Computed values

Calculations on Mg3Pt2Sn2 [R-3m] with HSE06 yield a computed band gap of 0.00 eV. Calculations on orthorhombic NiCu3 [#25] (fixed AuCu3 cell) with AM05 yield a computed band gap of 0.00 eV. Experiment gives unstrained Cu0.75Ni0.25 (alloy, Fm-3m) a band gap of 0 eV (metallic, no gap). With HSE06, we obtain for tetragonal MnFeNi4Ga2 [#123] (+3% uniaxial strain parallel to [001]) (remark: doubtful: it relaxed to a cell whose proportions differ from the given one's by over 8%) a computed band gap of 0.00 eV. With HSE06, we obtain for tetragonal Mn5CoPd3Pt [#99] a computed band gap of 0.00 eV.